Calculated properties

| Crystal | Symmetry | Case | measured | Method | Calculated VBM–CBM gap [eV] |
|---|---|---|---|---|---|
| rock salt MgSe | - | ε_biax = -3% in the (001) plane, all other strains zero | unstrained MgSe (zinc blende, F-43m): band gap = 4.05 eV (300 K) | SCAN0 | 3.75 |
| ZnMoN2 | No. 194 | +0.5% (0001) biaxial strain | - | HSE12 | 1.22 |
| CsPbCl3 | No. 63 | - | - | B3LYP | 4.62 |
| CuAl2-type In2Cu | I4/mcm | - | - | rMS-RPBEl | 0.00 |
| CsRbGeBr4 | I4mm | +2% biaxial strain in the (110) plane | - | GW (G0W0@r2SCAN) | 2.29 |
| RbCdIrBr4Cl2 | No. 5 | ε_biax = +3.6% in the (100) plane, all other strains zero | - | TASK | 2.54 |
| Ta3Nb2Au | No. 123 | - | - | HSE06 hybrid DFT | 0.00 |
| MgCd4S2Se3 | No. 160 | [0001] axis strained uniaxially by -4.5% | - | TM | 1.15 |
| SbSeI | No. 12 | - | SbSeI (Pnma): band gap = 1.7 eV (single crystal, indirect) | rVV10 | 0.51 |
| Gd3AlC | No. 221 | -2.4% (001) biaxial strain | - | HSEsol | 0.00 |
| tetragonal KNbO3 | - | - | - | HSE06 hybrid DFT | 2.95 |
| CdCuAg4 | C2/m | - | - | HISS | 0.00 |
| La2RuTe | R-3m | - | - | v2-sregTM | 0.00 |
| NaLaO2 | No. 160 | - | - | DSH | 6.26 |
| MgPbSn2S3Se | No. 6 | - | - | HSE06 hybrid DFT | 0.20 |
| In3Ga2AlP6 | No. 21 | - | - | HSE06 hybrid DFT | 2.02 |
| KRb3Pt2H4 | No. 115 | - | - | WC | 1.74 |
| Sr2MgSb2 | No. 36 | - | - | AM05 | 0.79 |
| ZrHf2S2Se4 | No. 12 | - | - | HSE06 hybrid DFT | 1.25 |
| InGaS2 | No. 15 | - | - | HSE06 hybrid DFT | 0.88 |
| CsNdS2 | No. 194 | -1.5% (0001) biaxial strain | - | r2SCAN meta-GGA | 1.37 |
| Ti2C | No. 166 | - | - | MS2 | 0.00 |
| CdP4 | P21/c | - | band gap = 1.0 eV (monoclinic) | HSE06@PBE | 0.82 |
| In3Al2P2As3 | No. 160 | - | - | optB88-vdW | 0.30 |
| CdZn4Se4Te | R3m | +0.8% biaxial strain in the (11-20) plane | - | DFT-LDA | 0.00 |
| 3C-AlN | - | - | band gap = 5.34 eV (zinc blende, indirect) | DFT-LDA | 3.24 |
| Sr2Ga2Al | No. 71 | - | - | optB86b-vdW | 0.00 |
| Zn4Te3Se | P-43m | - | - | B1WC | 1.90 |
| Na2MgGeSe4 | No. 82 | under 1 GPa | - | DD-r2SCANH | 3.76 |
| Mg2Cd3S4Se | Imm2 | +1.5% biaxial strain in the (001) plane, other dimensions held | - | HSEsol | 2.41 |
| ScNi4Cu | No. 216 | - | - | HISS | 0.00 |
| Ba2Zn3 | Immm | - | - | HSE06 hybrid DFT | 0.00 |